Simulation summary

1. MnCo2PdNi4 in Pmmm: PBEsol+DMFT largest long-lived d-shell local moment in the paramagnetic state 3.212 μ_B, largest instantaneous d-shell magnetic moment 3.463 μ_B
2. V2MoS2Se4 in P3m1, #156: r2SCAN+rVV10 highest spin magnetic moment among all atomic sites 1.095 μ_B, median photon energy hν for optical transitions 3.153 eV
3. ReNiSn in P-43m, #215, at 10 GPa: PBEsol atomic volume 15.7 Å3/atom
4. BaSi4O9 in C2, #5: HSE06 bulk elastic modulus 157 GPa
5. Mo7Cu in I4/mmm, #139: PET-OMat-S (machine-learned potential) bulk elastic modulus 221 GPa
6. Cs3TlF6 in I4/mmm, #139: HSE06+BSE lowest direct exciton binding energy 2.193 eV, lowest bright exciton energy 4.143 eV, photon energy at which the absorption coefficient reaches 10 μm⁻¹ 4.026 eV, R(589 nm) 5.601 %, refractive index n (λ = 589 nm) 1.620
7. As4SO7 in P-1, #2: HSE06+D3 ρ_calc 3.519 g/cm3, mean nearest-neighbor separation 1.749 Å, lattice constant a 7.026 Å, unit-cell parameter b 7.287 Å, c 8.622 Å, As-site bond distance averaged over the first neighbor shell 1.766 Å
8. MgTiH6 in R-3, #148: PBEsol (remark: without LO-TO splitting) highest-frequency Γ mode without LO–TO splitting 1666 cm^-1